Formula	Symmetry	Method	Mean free-carrier plasma frequency ωpl [eV]
Sn2AsTe	R-3m	r2SCAN, from the Fermi surface	6.28
Y2ScN2Cl	P63/mmc	r2SCAN, from the Fermi surface	2.73